Simulation summary

Compound  Space group  System  Theory  Result
Rb2HfCl6  P-3m1  -  PBEsol  bulk modulus B_0 13 GPa
SnSeTe  P6_3mc  in the TiSeTe lattice  r2SCAN+rVV10  density of states N(E) averaged over approximately E_F ± 0.2 eV 0.480 states/eV per atom
MoVS3Te  P3m1  -  SCAN+rVV10  cell volume per atom 19.5 A^3/atom
FePd  I41/amd  -0.5% biaxial strain in the (001) plane  MEAM (force field)  frequency of the lowest Γ-point optical mode (negative values denote imaginary frequencies) 134.9 cm^-1